First-principles data

Calculations on RuCoNiAl3 (P4mm) ((001) biaxial strain, ε = +2%) with HSE06 hybrid DFT yield a density of states within about 0.2 eV of the Fermi level of 0.198 states/eV per atom, an energy relative to the unstrained cell of 11.55 meV/atom and a mean in-plane stress, positive in tension of 7.553 GPa. With r2SCAN0, we obtain for SnGeBi2Te5 (R3m) (+2.4% [1-100] uniaxial strain, lateral dimensions fixed) a calculated smallest direct gap of 0.909 eV.